{"compound": "MgCdSe2", "space_group": "P3m1", "method": "HSE", "calculated VBM–CBM gap [eV]": 2.0}
{"compound": "Ag2InAsTe4", "space_group": "I-4, no. 82", "method": "r2SCAN+rVV10 shifted to the HSE06 gap", "n(0)": 3.41, "ion-clamped dielectric constant": 11.6, "index of refraction n for 589 nm light": 3.64, "long-wavelength Δn": 0.073, "birefringence Δn at 589 nm": 0.535, "threshold energy for direct absorption of 1 per micrometer [eV]": 1.44}
{"compound": "MnFe2Co3", "space_group": "P4/mmm, no. 123", "method": "r²SCAN", "manganese site moment [Bohr magnetons]": 3.34, "iron site moment [Bohr magnetons]": 3.00}
{"compound": "Ba3Pd4Sb4", "space_group": "C2/m", "method": "r2SCAN+rVV10", "Re(ε) at 633 nm": 1.3, "Im(ε) at 633 nm": 8.5}
{"compound": "Rb2NbTe2S", "space_group": "P-1, no. 2", "method": "r2SCAN+rVV10", "convex hull distance ΔE_hull [meV per atom]": 50, "cohesive energy of the solid [eV atom⁻¹]": 3.85, "ρ [g/cm3]": 3.95, "DFT+SOC formation energy [eV atom⁻¹]": -1.096}
{"compound": "Cu2MnO5", "space_group": "P-1, no. 2", "method": "r2SCAN+U", "average volume per atom [Å3/atom]": 12}
{"compound": "Ti2AlSi3", "space_group": "Amm2, no. 38", "method": "r²SCAN", "second-order elastic constant C11 [GPa]": 293, "second-order elastic constant C12 [GPa]": 123, "second-order elastic constant C13 [GPa]": 45.4, "second-order elastic constant C22 [GPa]": 257, "second-order elastic constant C23 [GPa]": 60.4, "second-order elastic constant C33 [GPa]": 217}
{"compound": "ScHfFe2", "space_group": "Fm-3m, no. 225", "method": "r²SCAN", "density of states at the Fermi energy including spin-orbit interaction [per eV per atom]": 1.17, "spin-orbit-corrected cohesive energy E_coh [eV atom⁻¹]": 4.79}